DFT results

## VSn3SSe7 (Pm), sheet, 1 layer
HSE06+D3(BJ) results
net magnetization: 0.08 μB per atom

## ScAg2Sb (P4/mmm), substitutional tantalum impurity at the scandium site, site fraction 1/8
r2SCAN-L results
density of electronic states g(E) within roughly 0.4 eV on either side of the Fermi level: 0.345 states/eV per atom

## TiIrP (Pnma), neutral phosphorus antisite on the titanium site, 24-atom simulation cell
r²SCAN results
mean outward relaxation of the nearest neighbours around the defect: 0.023 Å
largest host-atom relaxation distance: 0.332 Å

## TlCrOsO6 (P312), neutral native chromium interstitial, pure-element reservoirs, 27-atom supercell
LDA results
remark: doubtful: it includes the strain energy of another functional's geometry
formation enthalpy: -2.76 eV

## HfTa3C2 (P-3m1), substitutional sodium impurity at the hafnium site, Na doping level: 25%
r²SCAN results
density of electronic states g(E) within roughly 0.4 eV on either side of the Fermi level: 0.499 states/eV per atom

## CuNiP (F-43m), substitutional cobalt impurity at the nickel site, site fraction 1/8
optB88-vdW results
density of electronic states g(E) within roughly 0.4 eV on either side of the Fermi level: 0.604 states/eV per atom

## BaAu2 (I41/amd), (110) surface, 6.3 Å film
vdW-DF results
E_vac − EF: 2.43 eV

## ordered Cs0.5Rb0.5CdSb (P-3m1), substitutional germanium impurity at the antimony site, site fraction 1/8
LDA results
remark: doubtful: it includes the strain energy of another functional's geometry
substitution energy: 1.35 eV

## Sr2FePbO6 (P2_1/c), neutral iron antisite on the lead site, 40-atom simulation cell
LDA results
remark: not the ground state
density of electronic states g(E) within roughly 0.4 eV on either side of the Fermi level: 0.229 states/eV per atom
spin polarization near the Fermi level: -25.06 %
net μ_spin per cell: 18.79 μB
largest on-site spin moment: 3.007 μB

## Ba2H3Br (P-3m1), substitutional oxygen impurity at the hydrogen site (12-fold site), O doping level: 8.33%
HSE results
remark: doubtful
computed max. energy gap near EF: 3.106 eV
net μ_spin per cell: 0.500 μB
largest on-site spin moment: 0.125 μB

## ZnCo2O4 (I4_1/amd), substitutional nickel impurity at the cobalt site, site fraction 1/8
GGA-PBEsol results
substitution energy: 0.87 eV

## Nb2PtGa3 (P6_3/mmc), (10-10)-oriented surface, thickness t = 13.4 Å
HSE results
computed band-gap energy: 0.00 eV

## ordered ZrSe0.5Te1.5, two-dimensional (2D) nanosheet
HSE results
ionization energy: 5.04 eV

## Sr3Ga2O6 (I4/mmm)
vdW-DF2 results
electron effective mass: 0.33 m0

## SrThCl6 (R-3), (10-10)-oriented surface, thickness t = 7.8 Å
SOGGA results
computed band-gap energy: 4.14 eV

## Au6In (P4/mmm), substitutional lead impurity at the indium site, site fraction 1/4
r2SCAN+SOC results
substitution energy: 1.11 eV